Computed values

1. LaAlTeO6 (P-31c): r2SCAN CBM effective mass 0.76 m0